We ran one-shot HSE06 on r2SCAN+rVV10 orbitals and geometries on a slab model of the orthorhombic Pca21 HfO2 (001) surface (free-standing, 6 cation layers) (polar axis c, 1×2 cell, with 2 × (OH⁻ added on the positive face and H⁺ added on the negative face), doped with 1 N for O and 1 F for O per 52 Å² cell, dopants in the outermost cation layer at the polarization's positive face) (remark: not checked against measurements; includes a lasting rearrangement of the host) and found that its ΔE_sol for host + HF + NH3 → N-doped host + H2O is 0.121 eV per N.
We ran PBEsol on r2SCAN+rVV10 geometries on a free-standing (001) film of 6 cation layers cut from monoclinic (P21/c) ZrO2 (2×1 cell, bare, doped with 2 N for O and 1 O vacancy per 54 Å² cell, dopants in the middle layers) (remark: not checked against measurements; the doped film is only metastable) and found that its solution energy with NH3 consumed and H2O released is 2.869 eV per N and its absolute change in vacuum-level offset upon doping is 0.13 eV.